First-principles data

crystal; space group; system; functional; cell volume per atom [Å^3/atom]
MgCdS2; P4/mmm; at 6 GPa; BLYP; 19
Nb5C4N; #166; at p = 10 GPa; HSE06; 11
Pb4Cd3S3Se4; #160; -; r²SCAN; 25
LaCsSTe; #160; -; r²SCAN; 38